{"compound": "NaHS", "space_group": "P2_1/m", "method": "derived from G0W0 with the Bethe-Salpeter equation (from r²SCAN)", "calculated absolute deviation of the optical gap from 5.2 eV [eV]": 0.10}
{"compound": "NaLiS", "space_group": "P4/nmm", "method": "derived from G0W0 with the Bethe-Salpeter equation (from r²SCAN)", "calculated absolute deviation of the optical gap from 5.2 eV [eV]": 0.13}
{"compound": "KLiS", "space_group": "P4/nmm", "method": "derived from G0W0 with the Bethe-Salpeter equation (from r²SCAN)", "calculated absolute deviation of the optical gap from 5.2 eV [eV]": 0.35}
{"compound": "Ba2CaWO6", "space_group": "I4/m", "method": "derived from G0W0 with the Bethe-Salpeter equation (from r²SCAN)", "calculated absolute deviation of the optical gap from 5.2 eV [eV]": 1.41}
{"compound": "Ba2HfSnO6", "space_group": "I4/mmm", "method": "derived from G0W0 with the Bethe-Salpeter equation (from r²SCAN)", "calculated absolute deviation of the optical gap from 5.2 eV [eV]": 0.35}
{"compound": "LiAl2NbO6", "space_group": "R3", "method": "derived from G0W0 with the Bethe-Salpeter equation (from r²SCAN)", "calculated absolute deviation of the optical gap from 5.2 eV [eV]": 0.27}
{"compound": "KTaO3", "space_group": "Pm-3m", "method": "derived from G0W0 with the Bethe-Salpeter equation (from r²SCAN)", "calculated absolute deviation of the optical gap from 5.2 eV [eV]": 1.56}
{"compound": "LiHS", "space_group": "Ama2", "method": "derived from G0W0 with the Bethe-Salpeter equation (from r²SCAN)", "calculated absolute deviation of the optical gap from 5.2 eV [eV]": 0.31}